| compound | case | method | remark | result |
|---|---|---|---|---|
| bare Ru(0001) | reaction C2H3O2* → CH3* + CO2 at a full inhibitor layer of acetic acid (bound by AcOH → C2H3O2* + ½ H2; 7.6 per nm²), 1.57 nm² cell | transition-state theory on r2SCAN+rVV10 | this method missed its lab check on layers' densities and losses; other bonds change too; with estimated vibrations | Arrhenius activation energy of the forward reaction at 250 °C 2.98 eV; log10 A_fwd (pre-exponential in s⁻¹, T = 250 °C) 13.0; log10 of the forward rate coefficient in s⁻¹ at 250 °C -15.7; log10 of the backward rate constant (s⁻¹) at 250 °C 11.8 |
| Cu2O(100) surface bearing 5.6 bridging OH groups per nm², representing the native oxide of copper | reaction C2H5O* → C2H4 + OH* at a full inhibitor layer of ethanol (bound by EtOH + OH* → C2H5O* + H2O; 5.6 per nm²), in-plane cell area 1.43 nm² | transition-state theory on r2SCAN+rVV10 | this method missed its lab check on layers' densities and losses | Arrhenius activation energy of the forward reaction at 250 °C 2.27 eV; log10 A_fwd (pre-exponential in s⁻¹, T = 250 °C) 13.5; log10 of the forward rate coefficient in s⁻¹ at 250 °C -8.3; log10 of the backward rate constant (s⁻¹) at 250 °C -4.4; Ea for desorption of the gaseous product (Arrhenius, 250 °C) 0.21 eV; log10 of the product desorption prefactor in s⁻¹ (250 °C) 15.0 |
| bare Cu(111) | reaction C4H10N* → C4H9N + H* at a full inhibitor layer of butylamine (bound by BuNH2 → C4H10N* + ½ H2; 6.1 per nm²), 1.48 nm² cell | transition-state theory on rev-vdW-DF2//r2SCAN+rVV10 | r2SCAN+rVV10 missed its lab check on layers' densities and losses | Arrhenius activation energy of the forward reaction at 250 °C 0.97 eV; log10 of the forward rate coefficient in s⁻¹ at 250 °C 4.0; log10 of the backward rate constant (s⁻¹) at 250 °C 8.1; Ea for desorption of the gaseous product (Arrhenius, 250 °C) 0.62 eV; log10 k in s⁻¹ for the product desorption step at 250 °C 12.1 |
| wurtzite CoO(0001) with 5.7 bridging OH per nm² (a model of native cobalt oxide) | reaction C6H6N* + H* → aniline at a full inhibitor layer of aniline (bound by aniline + OH* → C6H6N* + H2O; 3.6 per nm²), in-plane cell area 1.40 nm² | transition-state theory on optB88-vdW//r2SCAN+rVV10 | r2SCAN+rVV10 missed its lab check on layers' densities and losses; a lower path may exist; this method nearly closes the oxide's gap | Arrhenius activation energy of the forward reaction at 250 °C 0.69 eV; log10 of the forward rate coefficient in s⁻¹ at 250 °C 6.0; log10 of the backward rate constant (s⁻¹) at 250 °C 10.2 |
| amorphous Al2O3 with 7.2 OH/nm² | reaction C2H3O2* + H* → AcOH at a full inhibitor layer of acetic acid (bound by AcOH + OH* → C2H3O2* + H2O; 5.4 per nm²), in-plane cell area 1.11 nm² | transition-state theory on rev-vdW-DF2//r2SCAN+rVV10 | r2SCAN+rVV10 missed its lab check on layers' densities and losses; an unconfirmed saddle; one patch of a glass that a learned potential made; the slab has a lower form; with estimated vibrations | Arrhenius activation energy of the forward reaction at 250 °C 1.67 eV; log10 of the forward rate coefficient in s⁻¹ at 250 °C -2.6; log10 of the backward rate constant (s⁻¹) at 250 °C 9.5 |
| amorphous SiO2 with 4.1 OH/nm² | reaction C3H9OSi* + H* → C3H10OSi at a full inhibitor layer of hexamethyldisilazane (bound by SiMe3(NHSiMe3) + H* → SiC3H9* + SiC3H11N; 2.8 per nm²), in-plane cell area 1.45 nm² | transition-state theory on HSE06-D3(BJ)//r2SCAN+rVV10 | r2SCAN+rVV10 missed its lab check on layers' densities and losses; a lower path may exist; an unconfirmed saddle; one patch of a glass that a learned potential made; the slab has a lower form; with estimated vibrations | Arrhenius activation energy of the forward reaction at 250 °C 1.63 eV; log10 of the forward rate coefficient in s⁻¹ at 250 °C -2.2; log10 of the backward rate constant (s⁻¹) at 250 °C 11.2 |
| amorphous HfO2 with 6.7 OH/nm² | reaction C5H7O2* + H* → Hacac at a full inhibitor layer of acetylacetone (enol) (bound by Hacac + OH* → C5H7O2* + H2O; 3.3 per nm²), in-plane cell area 1.19 nm² | transition-state theory on ωB97M-V//r2SCAN+rVV10 | r2SCAN+rVV10 missed its lab check on layers' densities and losses; one patch of a glass that a learned potential made | Arrhenius activation energy of the forward reaction at 250 °C 1.67 eV; log10 of the forward rate coefficient in s⁻¹ at 250 °C -2.5; log10 of the backward rate constant (s⁻¹) at 250 °C 8.4; Ea for desorption of the gaseous product (Arrhenius, 250 °C) 1.62 eV; log10 k in s⁻¹ for the product desorption step at 250 °C 2.7 |
| hydroxylated monoclinic ZrO2(-111) with 4.5 bridging OH nm⁻² | reaction C6H6N* + H* → aniline at a full inhibitor layer of aniline (bound by aniline + OH* → C6H6N* + H2O; 2.3 per nm²), in-plane cell area 1.33 nm² | transition-state theory on HSE06-D3(BJ)//r2SCAN+rVV10 | r2SCAN+rVV10 missed its lab check on layers' densities and losses | Arrhenius activation energy of the forward reaction at 250 °C 0.22 eV; log10 of the forward rate coefficient in s⁻¹ at 250 °C 10.5; log10 of the backward rate constant (s⁻¹) at 250 °C 10.1; Ea for desorption of the gaseous product (Arrhenius, 250 °C) 1.80 eV; log10 k in s⁻¹ for the product desorption step at 250 °C 0.7 |
| amorphous TiO2 with 4.1 OH per nm² | reaction C5H13O2Si* + H* → C3H8 + C2H6O2Si* at a full inhibitor layer of trimethoxy(propyl)silane (bound by Si(nPr)(OMe)3 + H* → SiC5H13O2* + CH4O; 2.0 per nm²), 1.46 nm² cell | transition-state theory on rev-vdW-DF2//r2SCAN+rVV10 | r2SCAN+rVV10 missed its lab check on layers' densities and losses; a higher saddle may lie on the way; one patch of a glass that a learned potential made; other bonds change too | Arrhenius activation energy of the forward reaction at 250 °C 1.76 eV; log10 of the forward rate coefficient in s⁻¹ at 250 °C -3.5; log10 of the backward rate constant (s⁻¹) at 250 °C -6.3 |
| clean W(110) | reaction C2H3O2* → CH3* + CO2 at a full inhibitor layer of acetic acid (bound by AcOH → C2H3O2* + ½ H2; 7.4 per nm²), in-plane cell area 1.48 nm² | transition-state theory on optB88-vdW//r2SCAN+rVV10 | r2SCAN+rVV10 missed its lab check on layers' densities and losses; a higher saddle may lie on the way; with estimated vibrations | Arrhenius activation energy of the forward reaction at 250 °C 3.28 eV; log10 of the forward rate coefficient in s⁻¹ at 250 °C -18.3; log10 of the backward rate constant (s⁻¹) at 250 °C 10.3 |
| amorphous Si3N4 with 4.3 NH2 and 4.3 NH per 100 Å² of surface | reaction CHO2* + H* → H2 + CO2* at a full inhibitor layer of HCOOH (bound by HCOOH + NH2* → CHO2* + NH3; 4.3 per nm²), in-plane cell area 1.16 nm² | transition-state theory on optB88-vdW//r2SCAN+rVV10 | r2SCAN+rVV10 missed its lab check on layers' densities and losses; its edge-sharing tetrahedra may be unusually reactive; one patch of a glass that a learned potential made; the slab has a lower form | Arrhenius activation energy of the forward reaction at 250 °C 3.30 eV; log10 of the forward rate coefficient in s⁻¹ at 250 °C -18.2; log10 of the backward rate constant (s⁻¹) at 250 °C 5.8 |
| bare Mo(110) | reaction C5H13O2Si* → C3H7* + C2H6O2Si* at a full inhibitor layer of trimethoxy(propyl)silane (bound by Si(nPr)(OMe)3 → SiC5H13O2* + CH2O* + ½ H2; 2.0 per nm²), 1.54 nm² cell | transition-state theory on r2SCAN+rVV10 | this method missed its lab check on layers' densities and losses; a higher saddle may lie on the way | Arrhenius activation energy of the forward reaction at 250 °C 0.83 eV; log10 A_fwd (pre-exponential in s⁻¹, T = 250 °C) 13.2; log10 of the forward rate coefficient in s⁻¹ at 250 °C 5.1; log10 of the forward rate per site in s⁻¹ at 250 °C, ignoring the reverse reaction 5.1 |
| amorphous InGaZnO4 with 6.9 OH/nm² | reaction C6H6N* + H* → aniline at a full inhibitor layer of aniline (bound by aniline + OH* → C6H6N* + H2O; 4.3 per nm²), in-plane cell area 1.16 nm² | transition-state theory on HSE06-D3(BJ)//r2SCAN+rVV10 | r2SCAN+rVV10 missed its lab check on layers' densities and losses; one patch of a glass that a learned potential made; the slab has a lower form | Arrhenius activation energy of the forward reaction at 250 °C 1.50 eV; log10 of the forward rate coefficient in s⁻¹ at 250 °C -1.1; log10 of the backward rate constant (s⁻¹) at 250 °C 3.7; Ea for desorption of the gaseous product (Arrhenius, 250 °C) 0.88 eV; log10 k in s⁻¹ for the product desorption step at 250 °C 9.7 |